hybrid DFT (HSE06) predicts that C13H16N4O3 (P-1, No. 2) has a calculated band gap of 4.77 eV.